r²SCAN ΔSCF gives an amorphous oxide with a metal composition of In:Ga:Zn = 1:1:2 (defect-free) (remark: such values missed their lab check; a learned potential made the glass) a shift in the mean O 1s − Ga 2p binding-energy difference vs. crystalline β-Ga2O3, averaged over 8 quenched samples of -0.25 eV, a change in the average O 1s minus Ga 2p core-level binding-energy separation with respect to crystalline β-Ga2O3, lowest value among 8 quenched samples of -0.34 eV, a highest value over 8 quenched samples of the change in the mean O 1s less Ga 2p binding-energy difference relative to crystalline β-Ga2O3 of -0.09 eV, a 1σ scatter of the shift in mean BE(O 1s) − mean BE(Ga 2p) over 8 quenched structures of 0.08 eV, a sample-minus-crystalline In2O3 shift in the mean O 1s − In 3d binding-energy difference, averaged over 8 quenched samples of 0.14 eV and a minimum over 8 quenched samples of the change in the average O 1s minus In 3d binding-energy separation relative to crystalline In2O3 of 0.10 eV.